Q: What does CCSD(T)//ωB97X-D3(BJ) give for the gas-phase dissociative ionization e⁻ + HfMeF3 → HfMeF2⁺ + F + 2 e⁻ (remark: not checked against measurements)?
A: The thermodynamic threshold energy at 0 K is 14.46 eV.

Task: estimate the r²SCAN ΔSCF result for the phosphorus self-interstitial in zinc-blende indium(III) phosphide (space group F-43m) (charge +1, atom: In with 3 P at 2.45 to 2.48 Å, part of the defect) (remark: such values missed their lab check, which had only other elements; one k-point can split like atoms by about 0.3 eV).
Answer: EB(In 3d) − EB(In 3d, perfect crystal) 0.60 eV, In 3d initial-state CLS vs. defect-free bulk 0.67 eV and final-state relaxation contribution to the In 3d BE shift from the perfect-lattice value -0.07 eV